{"formula": "Bi2Au3KRb2", "sg": "R-3m", "case": "at 2 GPa", "xc": "DD-r2SCANH+SOC", "theoretical bandgap [eV]": 1.3}
{"formula": "IrRhZnAl", "sg": "F-43m", "case": "-0.8% biaxial strain in the (110) plane", "xc": "LDA (VWN)", "mean density of states in a window of roughly ±0.2 eV centred on EF [states/eV per atom]": 0.252, "⟨vF⟩ [10⁵ m/s]": 9.042}
{"formula": "La2AgC3O9F", "sg": "P-6m2", "xc": "DFT-r2SCAN", "remark": "without LO-TO splitting", "highest optical phonon frequency at Γ [cm⁻¹]": 1468}
{"formula": "ordered In0.6Al0.4Sb0.4As0.6", "sg": "R3m", "case": "+2% uniaxial strain along [1-100], other dimensions held", "xc": "DFT-PBEsol", "ΔE vs. the undeformed cell [meV/atom]": 2.865, "uniaxial tensile stress (negative in compression) [GPa]": 1.698}